Relaxed structures from a DFT study of these cases:
- a Si vacancy with added 4 H near the interface of Si3N4 on Si(001)
- a Si vacancy near the interface of Si3N4 on Si(001)

They can include metastable forms and reference structures, such as a clean host or a free molecule. Learned potentials proposed many of the starting structures, and made any amorphous part.

A periodic cell (H22N72Si162, charge +1, net moment 1 μB), relaxed in r2SCAN:
256
Lattice="11.5491 0 0 0 11.5491 0 0.5542 0.4135 28.1478" pbc="T T T"
N 6.869 3.538 0.027
Si 6.57 8.957 0.037
N 11.419 5.026 0.094
N 6.581 10.647 0.135
H 0.103 6.001 0.24
N 4.043 3.934 0.459
N 4.169 0.228 0.579
Si 9.73 0.457 0.786
Si 9.936 4.562 0.972
Si 9.725 8.468 0.961
Si 2.487 3.46 1.132
Si 5.644 3.807 1.204
Si 2.561 11.529 1.237
Si 2.819 7.742 1.315
Si 5.66 11.425 1.411
Si 5.213 7.85 1.538
Si 9.974 2.378 2.216
Si 2.133 5.679 2.328
Si 9.776 6.402 2.372
Si 5.886 5.822 2.491
Si 9.636 10.207 2.479
Si 6 1.934 2.573
Si 2.168 9.647 2.577
Si 2.275 1.822 2.706
Si 5.72 9.687 2.93
Si 8.042 2.191 3.715
Si 0.197 6.076 3.678
Si 7.873 6.072 3.749
Si 0.212 2.178 3.777
Si 0.102 9.911 3.753
Si 3.971 5.792 3.872
Si 7.825 9.879 3.944
Si 4.155 1.958 4.048
Si 3.841 9.764 4.216
Si 0.189 4.144 5.1
Si 7.933 4.113 5.103
Si 0.177 7.95 5.119
Si 0.171 0.258 5.177
Si 7.897 0.306 5.21
Si 7.855 7.908 5.219
Si 4.051 3.956 5.294
Si 3.96 7.718 5.304
Si 4.01 0.15 5.487
Si 6.027 4.071 6.546
Si 9.834 4.11 6.498
Si 9.815 7.888 6.511
Si 9.814 0.231 6.571
Si 2.068 4.071 6.552
Si 2.026 7.884 6.59
Si 5.937 7.872 6.58
Si 2.013 0.243 6.671
Si 6.02 0.225 6.668
Si 9.817 2.205 7.888
Si 2.061 5.975 7.946
Si 5.973 5.97 7.947
Si 9.82 6.002 7.92
Si 2.072 9.807 7.946
Si 5.981 9.793 7.947
Si 9.815 9.808 7.879
Si 2.04 2.193 7.968
Si 5.983 2.186 7.961
Si 4.013 2.203 9.268
Si 7.921 2.208 9.287
Si 11.684 2.21 9.322
Si 4.014 6.012 9.271
Si 7.896 6.01 9.294
Si 11.715 5.995 9.325
Si 4.025 9.824 9.269
Si 7.918 9.781 9.273
Si 11.696 9.787 9.288
Si 7.929 0.216 10.527
Si 11.688 0.21 10.55
Si 4.02 0.233 10.558
Si 4.002 4.116 10.653
Si 7.893 4.125 10.688
Si 11.72 4.119 10.723
Si 4.021 7.912 10.672
Si 7.896 7.901 10.702
Si 11.723 7.9 10.716
Si 5.998 0.262 11.823
Si 2.061 0.246 11.862
Si 9.803 11.701 11.934
Si 5.923 4.173 12.004
Si 5.942 7.958 12.048
Si 9.802 4.098 12.08
Si 2.12 4.165 12.072
Si 9.803 7.811 12.096
Si 2.114 7.958 12.082
Si 2.005 2.135 13.225
Si 6.026 2.16 13.174
Si 9.803 2.076 13.254
Si 9.799 9.79 13.325
Si 2.092 9.982 13.332
Si 5.968 9.992 13.277
Si 2.109 6.066 13.526
Si 5.938 6.051 13.466
Si 9.812 5.93 13.591
H 4.892 2.068 14.119
H 3.135 2.025 14.173
Si 7.88 2.015 14.529
Si 11.694 2.027 14.59
Si 4.049 10.451 14.587
Si 7.868 9.767 14.657
Si 11.708 9.799 14.69
Si 4.047 6.466 14.843
Si 7.806 5.854 14.91
Si 11.784 5.93 14.989
H 3.977 3.62 15.561
Si 4.132 8.598 15.926
Si 7.843 11.715 15.939
H 4.081 5.597 16.048
Si 11.635 11.719 16.013
Si 7.851 3.729 16.081
Si 11.766 3.777 16.114
Si 7.78 7.879 16.11
Si 11.84 7.99 16.22
Si 4.021 0.515 16.397
Si 4.003 2.862 16.832
H 9.609 9.79 17.144
Si 9.689 0.674 17.305
Si 9.807 3.158 17.283
Si 9.74 8.299 17.3
Si 2.348 8.673 17.397
Si 5.929 8.519 17.454
Si 6.077 11.619 17.506
Si 1.939 11.718 17.478
Si 6.244 3.042 17.72
Si 1.781 3.129 17.821
N 6.164 10.053 18.263
N 2.044 10.183 18.305
N 2.766 7.392 18.505
N 6.475 1.424 18.56
N 1.464 1.511 18.564
H 6.308 6.513 18.593
N 5.635 7.276 18.627
N 9.81 3.967 18.889
H 11.596 7.121 18.871
N 6.673 4.252 18.953
N 1.352 4.417 18.964
H 6.913 9.998 18.967
N 4.033 5.039 19.419
Si 4.176 6.772 19.361
Si 9.878 11.131 19.448
Si 1.362 7.281 19.52
N 11.086 9.868 19.486
Si 9.787 8.685 19.617
Si 8.244 4.029 19.709
Si 11.334 4.194 19.783
Si 1.199 10.095 19.84
Si 0.683 1.286 20.145
N 8.688 10.031 20.115
Si 5.378 4.235 20.178
Si 6.484 1.625 20.293
Si 2.496 4.833 20.253
N 10.575 0.797 20.375
H 9.962 1.577 20.591
N 1.614 8.666 20.551
N 5.127 2.633 20.693
N 7.85 2.603 20.689
N 0.459 2.866 20.698
N 1.771 6.277 20.789
H 4.011 10.215 20.888
N 1.541 11.47 20.874
N 9.291 7.736 20.995
N 8.403 5.037 21.106
N 4.173 7.136 21.148
H 6.092 8.576 21.13
N 10.967 5.05 21.278
Si 2.59 7.675 21.518
N 6.019 0.515 21.559
H 6.534 5.737 21.57
Si 8.333 9.178 21.614
N 5.794 5.049 21.65
Si 9.611 6.133 21.692
N 3.109 4.329 21.809
N 6.611 9.164 21.782
N 3.991 10.367 21.898
Si 8.298 3.598 22.044
Si 11.251 3.483 22.079
Si 4.886 1.753 22.165
Si 4.306 5.667 22.194
Si 5.701 10.529 22.324
Si 2.651 11.435 22.251
N 3.171 1.538 22.372
N 9.786 2.801 22.441
H 11.604 8.742 22.474
Si 2.512 3.074 22.844
H 11.036 11.555 22.806
N 11.317 7.955 23.045
N 2.429 8.047 23.107
N 0.83 3.021 23.238
N 8.974 9.526 23.234
N 9.305 6.402 23.428
N 5.446 2.013 23.82
N 7.978 3.804 23.753
Si 9.831 8.072 23.831
N 2.113 10.809 23.829
N 10.905 11.512 23.817
N 8.229 0.932 23.867
Si 9.099 2.409 23.944
N 4.239 5.925 23.901
Si 1.114 7.404 23.922
N 6.057 10.799 24.028
N 1.37 5.761 24.075
Si 9.241 11.07 24.177
H 4.454 7.901 24.255
Si 2.679 9.213 24.318
Si 6.593 0.861 24.445
N 3.096 3.509 24.377
H 0.61 5.245 24.509
Si 8.402 5.326 24.496
Si 2.84 5.184 24.731
N 4.31 8.8 24.708
Si 0.813 11.519 24.779
Si 11.981 2.721 24.856
N 7.055 6.303 24.896
Si 5.51 5.631 25.013
N 10.274 2.49 25.114
Si 4.482 2.784 25.069
N 1.413 8.4 25.324
Si 5.561 9.751 25.308
N 1.301 1.467 25.542
N 10.108 8.384 25.558
N 5.253 4.13 25.791
N 11.952 4.073 25.906
N 8.827 10.83 25.86
N 9.132 4.895 26.028
N 6.588 0.998 26.192
N 11.908 10.691 26.152
N 3.938 1.721 26.318
Si 10.315 3.724 26.267
N 6.991 8.837 26.296
Si 11.678 9.013 26.26
Si 8.833 9.218 26.353
N 2.822 5.329 26.474
Si 6.772 7.072 26.451
N 4.761 10.563 26.549
N 5.197 6.514 26.568
Si 2.318 1.709 26.937
Si 5.048 0.625 27.002
H 4.028 10.037 27.005
Si 8.019 11.936 27.025
Si 4.448 5.056 27.06
Si 1.428 4.571 27.151
H 10.272 3.284 27.663
Si 8.591 5.094 27.687
N 7.789 6.587 27.706
Si 12.017 11.059 27.824
N 9.051 1.332 27.897
N 2.066 3.177 27.935
H 2.99 8.344 28.034
N 11.621 9.23 28.034
N 2.049 11.881 28.002
H 7.752 2.982 28.106
H 8.385 7.319 28.081
N 8.853 9.001 28.066

A periodic cell (H22N72Si162, charge +2), relaxed in HSE06:
256
Lattice="11.5491 0 0 0 11.5491 0 0.5542 0.4135 28.1478" pbc="T T T"
N 6.866 3.53 0.036
Si 6.564 8.947 0.046
N 11.414 5.011 0.106
N 6.559 10.633 0.13
H 0.091 5.987 0.249
N 4.046 3.945 0.467
N 4.161 0.224 0.579
Si 9.716 0.458 0.793
Si 9.933 4.552 0.989
Si 9.723 8.469 0.968
Si 2.493 3.466 1.145
Si 5.645 3.803 1.214
Si 2.556 11.523 1.242
Si 2.821 7.732 1.332
Si 5.647 11.415 1.415
Si 5.21 7.838 1.554
Si 9.97 2.371 2.21
Si 2.131 5.668 2.327
Si 9.778 6.398 2.367
Si 5.888 5.813 2.5
Si 9.634 10.215 2.47
Si 5.993 1.923 2.573
Si 2.172 9.645 2.575
Si 2.274 1.813 2.703
Si 5.715 9.684 2.931
Si 8.039 2.179 3.708
Si 0.195 6.07 3.678
Si 0.104 9.903 3.745
Si 0.205 2.167 3.773
Si 7.876 6.066 3.751
Si 3.966 5.785 3.87
Si 7.827 9.866 3.936
Si 4.15 1.947 4.051
Si 3.839 9.752 4.217
Si 0.184 4.132 5.087
Si 7.93 4.101 5.093
Si 0.177 7.945 5.105
Si 0.167 0.243 5.167
Si 7.893 0.292 5.2
Si 7.852 7.903 5.212
Si 4.046 3.947 5.286
Si 3.948 7.712 5.296
Si 4.004 0.141 5.484
Si 2.06 4.058 6.539
Si 6.022 4.059 6.534
Si 9.829 4.093 6.486
Si 9.817 7.879 6.5
Si 9.81 0.209 6.563
Si 2.018 7.871 6.583
Si 5.93 7.863 6.566
Si 2.006 0.229 6.664
Si 6.017 0.212 6.659
Si 5.979 2.176 7.947
Si 9.812 2.183 7.869
Si 2.046 5.962 7.929
Si 5.969 5.963 7.926
Si 9.816 5.992 7.896
Si 2.058 9.792 7.939
Si 5.972 9.779 7.936
Si 9.808 9.786 7.882
Si 2.03 2.181 7.955
Si 4.005 2.183 9.249
Si 4.004 5.994 9.242
Si 7.917 2.185 9.267
Si 11.673 2.187 9.307
Si 7.893 5.997 9.266
Si 11.703 5.975 9.306
Si 4.014 9.817 9.256
Si 7.901 9.766 9.272
Si 11.695 9.78 9.296
Si 7.921 0.201 10.52
Si 4.011 0.22 10.552
Si 11.683 0.203 10.563
Si 3.994 4.105 10.623
Si 7.906 4.114 10.647
Si 4.008 7.891 10.644
Si 11.691 4.1 10.695
Si 7.895 7.869 10.693
Si 11.694 7.87 10.705
Si 5.987 0.243 11.813
Si 2.065 0.244 11.873
Si 5.934 4.135 11.938
Si 9.787 11.701 11.933
Si 2.096 4.125 12.019
Si 5.917 7.951 12.029
Si 9.787 4.09 12.068
Si 9.788 7.808 12.101
Si 2.109 7.957 12.053
Si 6.011 2.153 13.145
Si 1.984 2.138 13.236
Si 9.766 2.081 13.251
Si 9.785 9.793 13.324
Si 2.062 9.956 13.319
Si 5.981 9.965 13.265
Si 5.982 5.978 13.426
Si 2.029 6.005 13.477
Si 9.792 5.921 13.583
H 4.84 2.145 14.042
H 3.082 2.12 14.226
Si 7.845 2.022 14.527
Si 4.041 10.321 14.537
Si 11.657 2.037 14.575
Si 4.023 6.541 14.571
Si 7.864 9.771 14.664
Si 11.688 9.813 14.69
Si 7.805 5.855 14.933
Si 11.746 5.942 15
H 4.199 1.785 15.818
Si 4.115 8.491 15.936
Si 7.846 11.729 15.94
Si 11.621 11.743 16.01
Si 7.805 3.726 16.093
Si 11.722 3.781 16.104
Si 7.782 7.889 16.117
Si 11.81 8.008 16.216
Si 4.034 0.387 16.316
H 3.989 5.048 16.598
H 9.6 9.821 17.14
Si 9.683 0.68 17.31
Si 9.772 3.153 17.306
Si 9.732 8.331 17.315
Si 5.931 8.518 17.439
Si 2.304 8.679 17.372
Si 1.936 11.776 17.437
Si 6.08 11.647 17.476
Si 3.96 4.007 17.707
Si 6.217 3.115 17.784
Si 1.7 3.216 17.85
N 6.142 10.07 18.227
N 2.067 10.222 18.254
N 6.392 1.475 18.549
N 1.503 1.575 18.546
N 2.738 7.379 18.478
N 5.593 7.28 18.616
H 6.347 6.615 18.753
N 9.786 3.974 18.906
H 11.566 7.167 18.856
H 6.893 10.013 18.925
N 6.693 4.303 19.01
N 1.257 4.499 18.982
N 3.994 4.969 19.31
Si 4.137 6.805 19.346
Si 9.906 11.139 19.443
Si 1.334 7.304 19.506
N 11.112 9.876 19.46
Si 9.805 8.699 19.635
Si 8.249 4.045 19.752
Si 11.276 4.215 19.816
Si 1.226 10.129 19.8
Si 0.72 1.317 20.131
N 8.727 10.047 20.133
Si 5.42 4.227 20.239
N 10.62 0.824 20.33
Si 6.468 1.637 20.301
Si 2.377 4.844 20.306
N 1.645 8.694 20.502
H 10.005 1.582 20.607
N 5.12 2.648 20.722
N 7.837 2.613 20.697
N 0.485 2.898 20.701
N 1.721 6.313 20.797
N 1.578 11.494 20.836
H 4.039 10.286 20.873
N 9.295 7.742 21.001
N 8.399 5.039 21.149
N 4.121 7.084 21.103
H 6.14 8.651 21.059
N 10.946 5.047 21.312
Si 2.565 7.703 21.509
N 6.011 0.524 21.555
N 5.761 5.104 21.646
H 6.526 5.763 21.589
Si 8.356 9.195 21.632
Si 9.605 6.149 21.734
N 3.103 4.346 21.788
N 6.63 9.188 21.768
N 4.002 10.378 21.888
Si 11.252 3.476 22.1
Si 8.32 3.584 22.068
Si 4.892 1.745 22.196
Si 4.27 5.679 22.216
Si 2.659 11.441 22.248
Si 5.71 10.535 22.337
N 3.175 1.547 22.365
N 9.796 2.763 22.433
H 11.597 8.76 22.524
H 11.027 11.567 22.821
Si 2.517 3.074 22.85
N 11.314 7.938 23.043
N 2.427 8.059 23.095
N 0.841 3.03 23.242
N 8.988 9.528 23.243
N 9.3 6.412 23.453
N 5.452 2.007 23.832
N 8.006 3.795 23.761
N 2.105 10.817 23.809
N 10.903 11.521 23.829
N 8.234 0.929 23.882
N 4.232 5.935 23.906
Si 1.118 7.406 23.929
Si 9.835 8.075 23.854
Si 9.117 2.394 23.959
N 6.068 10.795 24.03
N 1.384 5.765 24.081
Si 9.245 11.069 24.202
H 4.44 7.904 24.267
Si 2.675 9.229 24.317
N 3.114 3.516 24.364
Si 6.601 0.854 24.467
H 0.631 5.255 24.536
Si 8.408 5.319 24.522
N 4.308 8.817 24.689
Si 2.844 5.183 24.755
Si 0.815 11.532 24.785
Si 11.999 2.731 24.868
N 7.054 6.288 24.905
Si 5.504 5.635 25.027
N 10.297 2.505 25.112
Si 4.485 2.778 25.086
N 1.41 8.419 25.31
Si 5.567 9.748 25.317
N 1.319 1.474 25.538
N 10.112 8.398 25.564
N 5.239 4.136 25.791
N 11.966 4.085 25.905
N 8.817 10.825 25.869
N 9.139 4.889 26.041
N 6.582 0.993 26.2
N 11.917 10.702 26.152
N 3.939 1.716 26.321
Si 10.33 3.727 26.283
N 6.988 8.83 26.293
Si 11.677 9.03 26.265
Si 8.828 9.216 26.368
N 2.823 5.33 26.486
Si 6.773 7.067 26.46
N 4.753 10.56 26.541
N 5.192 6.515 26.561
Si 5.047 0.616 27.013
Si 2.324 1.708 26.953
H 4.038 10.027 27.014
Si 8.009 11.93 27.046
Si 4.447 5.058 27.075
Si 1.431 4.567 27.17
H 10.3 3.255 27.667
Si 8.59 5.083 27.704
N 7.789 6.579 27.709
Si 12.007 11.071 27.83
N 9.04 1.331 27.899
N 2.078 3.177 27.94
H 3.001 8.339 28.05
N 11.609 9.246 28.027
N 2.042 11.882 28.006
H 7.76 2.977 28.129
H 8.378 7.313 28.088
N 8.844 8.991 28.071

A periodic cell (H22N72Si162, charge +1, net moment 1 μB), relaxed in HSE06:
256
Lattice="11.5491 0 0 0 11.5491 0 0.5542 0.4135 28.1478" pbc="T T T"
N 6.866 3.533 0.033
Si 6.565 8.947 0.047
N 11.412 5.012 0.101
N 6.559 10.634 0.128
H 0.099 5.984 0.256
N 4.046 3.946 0.465
N 4.162 0.223 0.577
Si 9.716 0.459 0.793
Si 9.933 4.555 0.99
Si 9.724 8.469 0.968
Si 2.493 3.469 1.144
Si 5.645 3.807 1.214
Si 2.556 11.525 1.243
Si 2.822 7.739 1.333
Si 5.648 11.417 1.415
Si 5.21 7.842 1.555
Si 9.97 2.374 2.21
Si 2.132 5.674 2.328
Si 9.779 6.401 2.367
Si 5.888 5.817 2.5
Si 9.635 10.217 2.469
Si 5.992 1.927 2.571
Si 2.173 9.65 2.577
Si 2.275 1.817 2.701
Si 5.717 9.688 2.931
Si 8.037 2.187 3.706
Si 0.197 6.077 3.679
Si 0.105 9.911 3.747
Si 0.208 2.176 3.77
Si 7.876 6.073 3.752
Si 3.967 5.793 3.872
Si 7.828 9.874 3.937
Si 4.151 1.955 4.05
Si 3.841 9.76 4.22
Si 0.187 4.14 5.087
Si 7.93 4.108 5.094
Si 0.178 7.952 5.106
Si 0.17 0.256 5.164
Si 7.892 0.303 5.197
Si 7.852 7.91 5.213
Si 4.047 3.955 5.288
Si 3.95 7.72 5.3
Si 4.005 0.151 5.485
Si 2.061 4.068 6.543
Si 6.023 4.069 6.537
Si 9.831 4.103 6.484
Si 9.817 7.889 6.498
Si 9.812 0.228 6.553
Si 2.02 7.88 6.587
Si 5.932 7.871 6.571
Si 2.008 0.239 6.665
Si 6.018 0.222 6.66
Si 9.813 2.196 7.87
Si 2.048 5.972 7.936
Si 5.969 5.971 7.933
Si 9.817 5.999 7.895
Si 2.061 9.804 7.941
Si 5.974 9.791 7.939
Si 9.811 9.809 7.863
Si 2.032 2.191 7.959
Si 5.98 2.185 7.95
Si 4.006 2.196 9.256
Si 7.92 2.201 9.271
Si 11.674 2.202 9.311
Si 4.006 6.007 9.254
Si 7.897 6.01 9.268
Si 11.701 5.99 9.307
Si 4.015 9.821 9.262
Si 7.917 9.783 9.257
Si 11.686 9.796 9.284
Si 7.924 0.212 10.518
Si 4.013 0.23 10.553
Si 11.684 0.215 10.561
Si 3.995 4.114 10.635
Si 7.899 4.127 10.655
Si 11.698 4.115 10.7
Si 4.011 7.904 10.66
Si 7.898 7.897 10.677
Si 11.698 7.896 10.693
Si 5.992 0.249 11.814
Si 2.064 0.248 11.875
Si 9.79 11.708 11.936
Si 2.096 4.155 12.035
Si 5.934 4.164 11.959
Si 2.088 7.949 12.048
Si 5.947 7.946 12.018
Si 9.789 4.102 12.067
Si 9.79 7.815 12.088
Si 6.012 2.163 13.141
Si 1.986 2.15 13.23
Si 9.77 2.09 13.254
Si 9.787 9.794 13.323
Si 2.069 9.955 13.314
Si 5.977 9.965 13.257
Si 5.947 6.031 13.422
Si 2.069 6.049 13.478
Si 9.793 5.931 13.583
H 4.845 2.128 14.043
H 3.085 2.118 14.219
Si 7.845 2.027 14.528
Si 4.044 10.32 14.549
Si 11.663 2.039 14.577
Si 4.027 6.4 14.72
Si 7.861 9.771 14.658
Si 11.695 9.809 14.685
Si 7.786 5.859 14.903
Si 11.765 5.94 14.973
H 4.185 1.814 15.844
Si 4.108 8.47 15.899
Si 7.845 11.728 15.936
Si 11.623 11.737 16.005
Si 7.799 3.736 16.09
Si 11.728 3.787 16.105
Si 7.77 7.883 16.111
Si 11.815 7.998 16.212
Si 4.033 0.401 16.307
H 3.984 4.987 16.617
H 9.6 9.814 17.15
Si 9.684 0.68 17.304
Si 9.771 3.155 17.298
Si 9.728 8.321 17.301
Si 5.903 8.517 17.42
Si 2.322 8.671 17.36
Si 1.936 11.766 17.435
Si 6.077 11.644 17.472
Si 3.958 3.962 17.728
Si 6.216 3.101 17.789
Si 1.701 3.196 17.858
N 6.133 10.066 18.219
N 2.071 10.213 18.256
N 2.738 7.371 18.482
N 6.405 1.462 18.558
N 1.487 1.555 18.551
N 5.592 7.283 18.617
H 6.349 6.62 18.743
N 9.786 3.968 18.909
H 11.564 7.16 18.859
H 6.897 10.004 18.902
N 6.695 4.295 19.015
N 1.258 4.485 18.99
N 3.995 4.96 19.325
Si 4.139 6.795 19.339
Si 9.903 11.131 19.434
Si 1.335 7.298 19.501
N 11.111 9.869 19.46
Si 9.805 8.688 19.622
Si 8.251 4.039 19.752
Si 11.277 4.205 19.816
Si 1.226 10.12 19.794
Si 0.708 1.303 20.131
N 8.724 10.036 20.125
Si 5.421 4.22 20.238
N 10.609 0.807 20.344
Si 6.472 1.63 20.301
Si 2.382 4.84 20.304
N 1.641 8.688 20.506
H 9.993 1.57 20.6
N 5.124 2.641 20.727
N 7.838 2.607 20.705
N 0.474 2.883 20.704
N 1.72 6.307 20.796
N 1.573 11.484 20.84
H 4.035 10.266 20.876
N 9.298 7.737 21.001
H 6.147 8.663 21.041
N 4.121 7.076 21.105
N 8.398 5.035 21.152
N 10.946 5.04 21.314
Si 2.564 7.693 21.505
N 6.013 0.52 21.561
H 6.521 5.757 21.591
Si 8.359 9.19 21.623
N 5.762 5.092 21.653
Si 9.605 6.144 21.731
N 3.097 4.34 21.794
N 6.631 9.183 21.766
N 4.002 10.373 21.89
Si 11.25 3.47 22.099
Si 8.318 3.581 22.07
Si 4.892 1.74 22.195
Si 4.269 5.673 22.213
Si 2.656 11.436 22.243
Si 5.711 10.53 22.335
N 3.175 1.541 22.369
N 9.793 2.763 22.442
H 11.597 8.744 22.505
H 11.025 11.567 22.819
Si 2.515 3.069 22.85
N 11.314 7.936 23.044
N 2.427 8.055 23.093
N 0.839 3.025 23.244
N 8.987 9.526 23.24
N 9.299 6.409 23.453
N 5.451 2.003 23.834
N 8.002 3.793 23.766
Si 9.834 8.073 23.849
N 2.105 10.814 23.81
N 10.902 11.52 23.828
N 8.233 0.926 23.884
N 4.231 5.931 23.905
Si 1.118 7.404 23.927
Si 9.113 2.393 23.963
N 6.067 10.79 24.029
N 1.382 5.763 24.082
Si 9.244 11.065 24.199
H 4.439 7.901 24.267
Si 2.675 9.226 24.313
N 3.112 3.511 24.366
Si 6.599 0.85 24.465
H 0.628 5.252 24.534
Si 8.408 5.318 24.521
N 4.306 8.813 24.691
Si 2.844 5.18 24.752
Si 0.816 11.528 24.782
Si 11.996 2.727 24.868
N 7.053 6.285 24.905
Si 5.503 5.632 25.025
N 10.294 2.5 25.117
Si 4.484 2.776 25.085
N 1.409 8.416 25.309
Si 5.565 9.745 25.316
N 1.318 1.471 25.539
N 10.111 8.396 25.561
N 5.238 4.134 25.791
N 11.965 4.081 25.906
N 8.817 10.823 25.868
N 9.14 4.888 26.041
N 6.582 0.99 26.199
N 11.917 10.7 26.15
N 3.939 1.713 26.321
Si 10.329 3.724 26.284
N 6.987 8.828 26.292
Si 11.677 9.028 26.263
Si 8.828 9.214 26.366
N 2.822 5.329 26.484
Si 6.772 7.065 26.459
N 4.753 10.558 26.541
N 5.192 6.514 26.56
Si 5.047 0.613 27.013
Si 2.323 1.707 26.953
H 4.037 10.026 27.013
Si 8.01 11.928 27.043
Si 4.446 5.058 27.073
Si 1.43 4.565 27.168
H 10.299 3.256 27.669
Si 8.591 5.084 27.704
N 7.789 6.579 27.706
Si 12.007 11.07 27.829
N 9.041 1.33 27.895
N 2.079 3.176 27.938
N 11.609 9.245 28.025
N 2.043 11.881 28.005
H 7.758 2.979 28.128
H 8.376 7.315 28.088
H 3.002 8.345 28.05
N 8.844 8.99 28.069
